- alpha-cristobalite SiO2 (101) surface carrying 4.9 × 10¹⁴ single silanols/cm², band of the Si-O stretch of OH bonded to Hf and Si (one mode per cell) at the reacting site before the step O-Hf(OMe)3* → O-HfH(OMe)2* + H2C=O (earlier: Hf(OMe)4 monomer binds at O-H and loses OMe as MeOH), simulation cell of 1.6 nm²: GGA-PBEsol (remark: such values missed their lab check in r2SCAN+rVV10) harmonic frequency 836 cm-1